Mg₃Co₅Ni₄B₆ (#3)
functional: r²SCAN
G: 94 GPa
Young's modulus (Y): 244 GPa

BaB₂O₄ (#15)
functional: r²SCAN+rVV10
G: 28 GPa
Young's modulus (Y): 74 GPa
lab value: BaB2O4 (phase not stated): shear modulus 11 GPa, Young's modulus 30 GPa

KB3H (I4/mmm)
functional: r²SCAN
G: 28 GPa
Young's modulus (Y): 69 GPa

MoP3S2 (P-3m1)
functional: r²SCAN+rVV10
G: 33 GPa
Young's modulus (Y): 79 GPa

CuCoO₂(OH)₂ (#26)
functional: r²SCAN+rVV10
G: 87 GPa
Young's modulus (Y): 217 GPa

Ir₂B₃ (#8), without spin polarization
functional: r²SCAN
G: 78 GPa
Young's modulus (Y): 213 GPa

EuInGeH (#156)
functional: r²SCAN
G: 34.4 GPa
Young's modulus (Y): 83 GPa

Ca2PdCuAs2 (P-6m2), no spin
functional: r²SCAN
G: 35 GPa
Young's modulus (Y): 90 GPa

Ba₂TiMoO₆ (#225)
functional: r²SCAN
G: 101 GPa
Young's modulus (Y): 256 GPa

CsInBiSb (C2/m)
functional: r²SCAN+rVV10
G: 7 GPa
Young's modulus (Y): 18 GPa

BeCr₂O₄ (#227)
functional: GGA-PBE
G: 103.8 GPa
Young's modulus (Y): 264 GPa

ScFeGa₅ (#123)
functional: r²SCAN
G: 55 GPa
Young's modulus (Y): 137 GPa